Computed values

CoPtAl2(110) surface (P4/mmm), film 8.5 angstroms in thickness by PBE → near-Fermi-level density of states (DOS, window half-width ≈ 0.2 eV) 0.462 states/eV per atom, spin polarization near the Fermi level -4.38 %, max. atomic spin moment ms 0.380 Bohr magnetons
FeB-type hafnium monosilicide(100) surface, film 3.4 angstroms in thickness by r2SCAN → near-Fermi-level density of states (DOS, window half-width ≈ 0.2 eV) 0.799 states/eV per atom